Calculated properties

- O3 W1 (P1): DFT-r2SCAN density 5.88 g/cm³, energy above competing phases 482 meV/atom, cohesive energy 5.95 eV/atom [experiment: O3 W1 (P21/c): density = 7.16 g/cm³ (specific gravity), cohesive energy = 2439.8 kJ/mol (enthalpy of atomisation at 298.15 K)]
- Bi3 I1 O4 (P4/mmm): DFT-HSE06 computed band gap 2.25 eV
- CuTe (P-3m1): RPBE (remark: on (0001)) potential of zero charge in RPBE 0.21 V, double layer's capacitance in RPBE 12.7 μF/cm²
- Cr1 Mg4 N4 Se1 (I-4): DFT-HSE06 computed band gap 2.81 eV
- Al3 Ir1 Zr2 (P63/mmc): DFT-r2SCAN density 7.40 g/cm³, energy above competing phases 11 meV/atom, cohesive energy 5.72 eV/atom, states at Fermi level 0.53 per eV per atom
- LiTiTa2N4 (P-3m1): DFT-r2SCAN formation energy -1.36 eV/atom
- N10 Ti5 Zr4 (C2/m), nonmagnetic calculation: DFT-r2SCAN density 5.90 g/cm³, cohesive energy 6.79 eV/atom, states at Fermi level 0.337 per eV per atom
- C2 Zr3 (P-3m1): r2SCAN+rVV10 volume 15.6 Å³/atom
- PdPS (Pbcn): r2SCAN+rVV10 shear modulus 33 GPa, Young's modulus 85 GPa
- orthorhombic perovskite GdGaO3(010) surface, against: SiC: band alignment (HSE06, as a correction to r2SCAN) (remark: about 0.8 eV more on a face of like energy) barrier for electrons from cubic SiC by HSE06 2.32 eV
- Ac1 Cu8 In7 O16 (C2/m): DFT-HSE06 volume 14.4 Å³/atom
- Al1 Ru2 Zr1 (P4/mmm): DFT-r2SCAN volume 15.3 Å³/atom